Calculated properties

* Y3Ni4Ge2Si2 (space group Immm): r2SCAN magnitude of the Ge quadrupole coupling constant 45.1 MHz, frequency of the uppermost Ge NQR line 6.95 MHz, EFG V_zz (Si) -1.77 ×10²¹ V/m², η_Q(Si) 0.78
* triclinic PdVTe6 (space group P-1, triclinic): r2SCAN+rVV10 ħω_p 1.98 eV, rms electron group velocity at E_F 3.17 ×10⁵ m/s, figure of merit ρ_0λ 42.7 ×10⁻¹⁶ Ω m², minimum plasma frequency 1.69 eV, maximum plasma frequency 2.30 eV, figure of merit ρλ along the optimal transport axis 33.0 ×10⁻¹⁶ Ω m²
* orthorhombic RbCeCuSe3 (space group Cmcm, orthorhombic): r2SCAN+rVV10 electron m* (∥ a) 17 m_e
* monoclinic Sr2CaSnS4 (space group P2/m, monoclinic): r2SCAN+rVV10 EFG V_zz (Ca) 0.25 ×10²¹ V/m², η_Q(Ca) 0.39, magnitude of the Ca quadrupole coupling constant 0.244 MHz, frequency of the uppermost Ca NQR line 0.052 MHz, EFG V_zz (Sn) 0.24 ×10²¹ V/m², η_Q(Sn) 0.18
* monoclinic La4PdSn (space group P21/m, monoclinic): r2SCAN number of electrons in occupied 5s states per Sn atom 1.3, E_F-referenced center of mass of the occupied Sn 5s partial DOS -7.18 eV, number of electrons in occupied 5p states per Sn atom 2.8, E_F-referenced center of mass of the occupied Sn 5p partial DOS -1.93 eV
* orthorhombic Sc4SiSe2 (space group Cmcm, orthorhombic): r2SCAN resistivity × MFP, worst axis 38.9 ×10⁻¹⁶ Ω m², transport spin polarization P_t 11 %
* hexagonal LaHPo (space group P-6m2, hexagonal): r2SCAN electron effective mass in the ab plane 0.24 m_e, effective electron mass in the c direction 0.77 m_e
* monoclinic Fe3RhSb8 (space group P2/m, monoclinic): r2SCAN density of states at the Fermi level 0.28 per eV per atom